According to r2SCAN+rVV10, a surface Ir atom (bonded to 9 Ir, and to Cl of the adsorbate; 0.1 Å above the adsorbate-free surface's top heavy atom; one of 2 alike) beside intact adsorbed TaCl5 on pristine Ir(111) (coverage 0.98 per nm²) has a minimum Ir–Ir bond length of 2.69 Å, a longest Ir–Ir bond length of 2.77 Å and a substrate–adsorbate bond distance d(Ir–Cl) of 2.41 Å.